Simulation summary

compound, symmetry, method, formation enthalpy [eV per atom], expt.
Cs₃In₂Cl₉, "R3̄c, No. 167", r2SCAN+rVV10, -1.94, -
L21 Ti₂MnAl, -, DFT (r2SCAN), -0.25, -
KMgAl2P3, Ama2, DFT (r2SCAN), -0.70, -
AgMnRuBr₆, "P312, No. 149", r2SCAN+U+rVV10, -0.67, -
Ag₂Cr₂O₇, "P1̄, No. 2", r2SCAN+U, -1.27, "formation enthalpy -1218 kJ/mol, or -1.148 eV/atom (298 K)"
MgCoNi, "Amm2, No. 38", DFT (r2SCAN), -0.07, -
KCuF₄, "I4/mcm, No. 140", DFT (r2SCAN), -2.16, -
MnSCl, "Pmmn, No. 59", DFT-PBE, -0.78, -
EuTaO4, I41/a, DFT (r2SCAN), -3.24, -
Sc2W3Ir3, P4/mmm, DFT (r2SCAN), -0.46, -
RbFeCr₂O₈, "C2/m, No. 12", DFT (r2SCAN), -1.89, -
CsTl₂Cl₃, "Cmcm, No. 63", DFT-PBE, -1.35, -
SrMgF₄, "Cmc2₁, No. 36", r2SCAN0, -4.11, -
Rb₂MgCdBr₆, "P4/m, No. 83", DFT (r2SCAN), -1.63, -
Be₂(BO₃)(HF₂), "R32, No. 155", DFT (r2SCAN), -2.67, -
SnP₇, "P3̄, No. 147", DFT (r2SCAN), 0.03, -
NbBO₄, "I4₁/amd, No. 141", DFT-PBE, -2.55, -
CsLiBi₂S₄, "Cmcm, No. 63", DFT-PBE, -0.77, -
LiMnPO₄, "Cmcm, No. 63", r2SCAN+U, -2.52, -
BaCaGe, "Pnma, No. 62", DFT-PBE, -0.60, -
Sr₅CaPb₃, "Imm2, No. 44", DFT (r2SCAN), -0.69, -
GdIr₄Sn, "F4̄3m, No. 216", DFT (r2SCAN), -0.33, -
Sr2CoSbO6, P-1, DFT (r2SCAN), -2.21, -
CuMnFeTe₃, "Cc, No. 9", DFT (r2SCAN), -0.22, -